Computed values

[r2SCAN] TiWC2 (titanium tungsten carbide) (P6_3/mmc): B0 = 331 GPa
[r²SCAN+rVV10] O2 Se1 Zn3 (P2_1), non-spin-polarized: formation energy = -1.3 eV per atom